{"compound": "4H-SiC", "space_group": "P63mc", "system": "C on Si's site next to vanadium (V, which isn't a vacancy) on Si's site, in its lowest form at each charge", "method": "HSE06", "remark": "not checked against measurements", "change in defect formation energy at -1.5% volumetric strain under hydrostatic deformation, charge state +1, Fermi level at the VBM [meV]": -183, "change in defect formation energy at +1.5% volumetric strain under hydrostatic deformation, charge state +1, Fermi level at the VBM [meV]": 177, "formation enthalpy change of the defect in charge state +1 with -2% equibiaxial strain in the (001) plane, Fermi energy at the valence-band edge [meV]": -430, "formation enthalpy change of the defect in charge state +1 with +2% equibiaxial strain in the (001) plane, Fermi energy at the valence-band edge [meV]": 497, "E_form(ε = -1%) − E_form(ε = 0), uniaxial σ ∥ [100], q = +1, EF = EV, lowest-energy orientation [meV]": -29, "E_form(ε = +1%) − E_form(ε = 0), uniaxial σ ∥ [100], q = +1, EF = EV, lowest-energy orientation [meV]": 121}